Simulation summary

- am-SiO₂ with a surface OH concentration of 4.1 per nm², Si atom (in Cl2Si; bonded to 2 Cl, and to 2 O of the surface) of the adsorbed product of the step O-H* + O-SiCl3* → (O)2SiCl2* + HCl (earlier: SiCl4 binds at O-H and loses Cl as HCl), adsorbed at an areal density of 0.69/nm²: HSE06 ΔSCF on r²SCAN+rVV10 geometries (remark: its lab check passed, but had no case like this; one small patch, and a learned potential made the glass; the surface is metastable, as it has a lower form; the product may have lower forms) silicon 2p3/2 ionisation energy referred to the adsorbate-free surface's vacuum level after calibration against a single measured line 109.59 eV, ΔEB(Si 2p3/2) relative to the substrate line 0.68 eV
- pristine p(2×2)-reconstructed Si(100) with buckled dimers, surface Si atom (bonded to 3 Si, and to Si of the adsorbate; 0.4 Å below the adsorbate-free surface's top heavy atom) beside reacted SiI4 (split into I2Si (on Si) and 2 × I (on Si)), adsorbed at an areal density of 0.85/nm²: PBEsol ΔSCF on r²SCAN+rVV10 geometries (remark: its lab check passed, but had no case like this; other products may be lower) silicon 2p3/2 ionisation energy referred to the adsorbate-free surface's vacuum level after calibration against a single measured line 104.21 eV, ΔEB(Si 2p3/2) relative to the substrate line -0.13 eV
- NH₂/NH-terminated β-Si₃N₄(0001) with 6.0 NH₂ nm⁻² and 6.0 NH nm⁻², surface Si atom (bonded to 4 N; 2.9 Å below the surface's top heavy atom; one of 9 alike): r²SCAN ΔSCF on r²SCAN+rVV10 geometries (remark: its lab check passed, but had no case like this) Si 2p3/2 binding energy (referenced to the vacuum level, calibrated to one measured line) 104.71 eV
- bare CoSi2(111), ending in a Si-Co-Si trilayer, surface Si atom (bonded to 3 Co and 3 Si, and to O of the adsorbate; 0.1 Å below the adsorbate-free surface's top heavy atom) beside reacted EtCOOH (split into C3H5O (on Co and Si) and OH (on Si)), coverage 0.91 per nm²: r²SCAN ΔSCF on r²SCAN+rVV10 geometries (remark: its lab check passed, but had no case like this; other products may be lower) EB(Si 2p3/2) (EF = 0, calibrated to one experimental line) 99.72 eV, ΔEB(Si 2p3/2) relative to the substrate line 0.34 eV, Si 2p3/2 initial-state shift vs. the substrate line 0.26 eV, final-state term of ΔEB(Si 2p3/2) relative to the substrate peak 0.08 eV